crystal; space group; system; functional; remark; result
ZrTiSi4; Amm2; -1.2% biaxial strain in the (001) plane; LDA; -; electronic DOS in a window of about ±0.2 eV centered on the Fermi energy 0.224 states/eV per atom
orthorhombic TaMo; No. 65; -; PBEsol; -; "electronic DOS in a window of about ±0.2 eV centered on the Fermi energy 0.708 states/eV per atom; average band velocity magnitude at EF 6.639 10⁵ m/s"
orthorhombic AgCuTa₂S₆; No. 65; -; r²SCAN; doubtful: the average over energy may be far from the value at the Fermi level itself, and can even change the other way; electronic DOS in a window of about ±0.2 eV centered on the Fermi energy 0.165 states/eV per atom
MgRu2; Fd-3m; -; PBEsol; -; "electronic DOS in a window of about ±0.2 eV centered on the Fermi energy 1.339 states/eV per atom; spin polarization ratio near the Fermi energy 3.66 %; Hill-averaged shear modulus GH 32.94 GPa; polycrystalline Young's modulus (Hill) 93.19 GPa; C11 196.5 GPa; C12 173.8 GPa"
tetragonal CaZrIn₃Sn₃; No. 99; -; PBE; -; electronic DOS in a window of about ±0.2 eV centered on the Fermi energy 0.500 states/eV per atom
Si5Ge4Sn; R3m; -; PBEsol; -; electronic DOS in a window of about ±0.2 eV centered on the Fermi energy 0.098 states/eV per atom
Pd5AuSn2; Amm2; -; PBE; -; electronic DOS in a window of about ±0.2 eV centered on the Fermi energy 0.416 states/eV per atom
orthorhombic TiTaGe₂Si₂; No. 22; -2.25% axial strain along [100] at fixed cross-section; r²SCAN+rVV10; -; electronic DOS in a window of about ±0.2 eV centered on the Fermi energy 0.256 states/eV per atom
cubic LaAgO₃; No. 221; at a pressure of 15 GPa; PBE; -; electronic DOS in a window of about ±0.2 eV centered on the Fermi energy 0.166 states/eV per atom
orthorhombic ordered PtPdGe₀.₅Sn₀.₅; No. 47; -; PBE+SOC; -; electronic DOS in a window of about ±0.2 eV centered on the Fermi energy 0.280 states/eV per atom
BaSiO2S; P4/mmm; -; PBE; doubtful; electronic DOS in a window of about ±0.2 eV centered on the Fermi energy 0.132 states/eV per atom
C11b NbSi₂; -; -; LDA; -; "electronic DOS in a window of about ±0.2 eV centered on the Fermi energy 0.319 states/eV per atom; average band velocity magnitude at EF 6.635 10⁵ m/s"
orthorhombic ordered Cd₀.₃₇₅Zn₀.₆₂₅; No. 25; at a pressure of 12 GPa; PBE; -; electronic DOS in a window of about ±0.2 eV centered on the Fermi energy 0.225 states/eV per atom
orthorhombic Nb₃Zn; No. 25; -; PBEsol; -; "electronic DOS in a window of about ±0.2 eV centered on the Fermi energy 0.980 states/eV per atom; average band velocity magnitude at EF 3.053 10⁵ m/s"
monoclinic HfSnSe₃Te; No. 8; biaxially strained by +2% in the (100) plane; LDA; -; electronic DOS in a window of about ±0.2 eV centered on the Fermi energy 0.397 states/eV per atom
tetragonal Ni₅Au₃; No. 139; -3% equibiaxial strain in (110), other strain components zero; LDA; -; "electronic DOS in a window of about ±0.2 eV centered on the Fermi energy 1.510 states/eV per atom; spin polarization ratio near the Fermi energy -63.59 %; maximum local spin moment 0.476 Bohr magnetons"
orthorhombic NbCrN₂; No. 25; +2.4% axial strain along [001] at fixed cross-section; r²SCAN; -; "electronic DOS in a window of about ±0.2 eV centered on the Fermi energy 0.486 states/eV per atom; average band velocity magnitude at EF 2.569 10⁵ m/s"
L12 AgPt₃; No. 221; uniaxial strain ∥ [001]: -1.5%; PBE; -; "electronic DOS in a window of about ±0.2 eV centered on the Fermi energy 0.965 states/eV per atom; average band velocity magnitude at EF 4.027 10⁵ m/s; ΔE vs. the undeformed cell 1.216 meV atom⁻¹; σ (uniaxial, tension positive) -1.600 GPa"
tetragonal SrBeTiPb₂; No. 129; biaxially strained by -0.75% in the (001) plane; MS2; doubtful; "electronic DOS in a window of about ±0.2 eV centered on the Fermi energy 0.435 states/eV per atom; maximum local spin moment 1.285 Bohr magnetons"
Ag3Cu3GaSb; R3m; -; LDA; -; electronic DOS in a window of about ±0.2 eV centered on the Fermi energy 0.262 states/eV per atom
trigonal Ge₂ScGaTe₅; No. 156; -; r²SCAN+rVV10; -; electronic DOS in a window of about ±0.2 eV centered on the Fermi energy 0.374 states/eV per atom
cubic ZrNi₅; No. 216; -; LDA; -; electronic DOS in a window of about ±0.2 eV centered on the Fermi energy 1.111 states/eV per atom
trigonal PtSeTe; No. 156; biaxially strained by -3.6% in the (101̄0) plane; rev-vdW-DF2; -; "electronic DOS in a window of about ±0.2 eV centered on the Fermi energy 0.348 states/eV per atom; ΔE vs. the undeformed cell 22.40 meV atom⁻¹; average in-plane stress (σxx + σyy)/2 (tensile > 0) -4.645 GPa"
Nb2Se3Te; -; sheet; PW91; -; electronic DOS in a window of about ±0.2 eV centered on the Fermi energy 0.885 states/eV per atom